At the rev-vdW-DF2 level, Ti2TaS2Se4 [P3m1] shows a density of states within about 0.2 eV of the Fermi level of 0.423 states/eV per atom.
At the TM level, In3Te4 [R-3m] shows a density of states within about 0.2 eV of the Fermi level of 0.209 states/eV per atom.
At the HSEsol level, Ta5VCr2 [I4/mmm] (ε_biax = +1.5% in the (110) plane) shows a density of states within about 0.2 eV of the Fermi level of 0.861 states/eV per atom, an energy relative to the unstrained cell of 5.997 meV/atom and a mean in-plane stress, positive in tension of 4.590 GPa.
At the DFT (r2SCAN) level, hexagonal Ni2In shows a density of states within about 0.2 eV of the Fermi level of 0.652 states/eV per atom.
According to DFT (PBEsol), Mn3Si [Pm-3n] (antiferromagnetic order between adjacent (111) planes) has a density of states within about 0.2 eV of the Fermi level of 1.456 states/eV per atom, a largest spin moment on one atom of 0.579 μB and an energy relative to the ferromagnetic start of 5.13 meV per Mn atom. Experimentally, Mn3Si (DO3, Fm-3m) has an ordered moment of 0.19 μB (for Mn, A,C site).
According to hybrid DFT (HSE06), Mo3Co2NiSi3 [P3m1] has a density of states within about 0.2 eV of the Fermi level of 0.434 states/eV per atom.
According to r²SCAN+rVV10, Ge2SiC [R-3m] (P = 0.5 GPa) has a density of states within about 0.2 eV of the Fermi level of 0.190 states/eV per atom.
According to DFT (PBEsol), V3Ga [Pm-3n] (on the lattice of Mo3Ga) has a density of states within about 0.2 eV of the Fermi level of 1.780 states/eV per atom, a spin polarisation near the Fermi level of -13.75 % and a largest spin moment on one atom of 0.338 μB.